Calculated properties

crystal  case  method  remark  result
SiGe:O (F-43m, N_O = 7.3×10²⁰ cm⁻³, 3.12% of Si sites)  ordered alloy, periodic neutral dopants on 3m-symmetry sites, pristine r2SCAN cell, no SOC  DFT (r2SCAN)  not checked against measurements; another form is close in energy, and other methods may prefer it  Ec(L) − E_CBM in the undoped host 0.421 eV; dopant-induced change in the L-valley offset from the conduction band edge -0.012 eV
heavily beryllium-doped SiGe (F-43m, 1.5×10²¹ dopant atoms/cm³ on 6.25% of the silicon sites)  ordered-alloy model without spin-orbit coupling, periodic arrangement of neutral dopant atoms, undoped bulk r2SCAN cell dimensions  TASK on r2SCAN geometries  not checked against measurements  Ec(L) − E_CBM in the undoped host 0.541 eV; dopant-induced change in the L-valley offset from the conduction band edge 0.039 eV
Tl-doped GaAs (F-43m, 6.9×10²⁰ cm⁻³, 3.12% of Ga sites substituted)  periodically doped with neutral impurities, r2SCAN cell parameters from before doping, excluding SOC  LAK on r2SCAN geometries  not checked against measurements  Ec(L) − E_CBM in the undoped host 0.269 eV; dopant-induced change in the L-valley offset from the conduction band edge 0.003 eV
GaP:Cd (F-43m, N_Cd = 7.7×10²⁰ cm⁻³, 3.12% of Ga sites)  non-SOC calculation, ordered array of neutral impurities, host at its undoped r2SCAN lattice constants  DFT (r2SCAN)  not checked against measurements  Ec(L) − E_CBM in the undoped host 0.184 eV; dopant-induced change in the L-valley offset from the conduction band edge -0.014 eV; undoped-host Γ-valley offset EΓ − Ec 0.486 eV; conduction valley shift (EΓ − Ec)_doped − (EΓ − Ec)_undoped 0.003 eV